DFT results

formula, symmetry, system, theory, remark, result
trigonal MgZn₅S₃Se₃, P3m1, with the lattice vectors of CdZn₅S₃Se₃, PBEsol+U, -, computed band gap 1.7 eV
Ge3SeTe2, C2/c, -, HSE06, -, computed smallest valence-to-conduction band gap at the same k-point 0.510 eV
tetragonal Ba₂IrAgC, P4/mmm, -, optB88-vdW, -, density of electronic states g(E) within roughly 0.2 eV on either side of the Fermi level 0.467 states/eV per atom
Sr2In2PAs, P-6m2, -, HSE06, -, density of electronic states g(E) within roughly 0.2 eV on either side of the Fermi level 0.542 states/eV per atom
tetragonal CsCuC₂, P4/mmm, -, SCAN, -, me* 0.44 m_0
trigonal ZrTaSnTe₆, P3m1, -, SOGGA, -, density of electronic states g(E) within roughly 0.2 eV on either side of the Fermi level 0.547 states/eV per atom
hcp Ag, -, -, PET-OMat-S (machine-learned potential), without LO-TO splitting, ω_max(Γ) 158 1/cm
monoclinic Sr₂AgAuO₄, C2/m, -, r2SCAN, -, density 7.223 g/cm^3; mean nearest-neighbor separation 2.156 angstrom; a-axis length 7.072 angstrom; b-axis length 9.836 angstrom; unit cell dimension c 3.597 angstrom; interaxial angle β in the conventional cell 90.76 °
rhombohedral NbTiCN, R3m, 7.5 GPa, PBEsol, -, softest optical mode frequency at q = 0 (negative if unstable) 193.9 1/cm
Ag4Hg, Immm, -, r2SCAN, -, mean atomic volume 18 Å³ per atom
cubic InSnSb, F-43m, -, OFR2, -, E_f 0.2 eV/atom
orthorhombic Cu₂RhAl₃, Cmmm, -, PBEsol, -, Debye temperature from elastic constants 460.3 K
trigonal HfMoN₂, P312, -, r2SCAN-L, -, mean atomic volume 11 Å³ per atom
InAlPAs, Pmm2, -2.4% biaxial strain in the (010) plane, PBEsol on HSE06 bands + spin-orbit coupling, -, "mean mobility of electrons over crystal directions at 300 K 452.2 cm²/(V s); μn (∥ strain plane, avg., 300 K) 503.6 cm²/(V s); electron mobility μe normal to the strain plane at 300 K 349.4 cm²/(V s); directionally averaged hole mobility at 300 K 333.2 cm²/(V s); average hole mobility in the strained plane at 300 K 467.2 cm²/(V s); out-of-plane hole mobility at 300 K (normal to the strain plane) 65.16 cm²/(V s)"
rhombohedral InAlO₃, R-3, -, TM, -, mean atomic volume 11 Å³ per atom
orthorhombic MgYNO, Pmc2₁, -, SevenNet-0 (machine-learned potential), -, E_f -2.1 eV/atom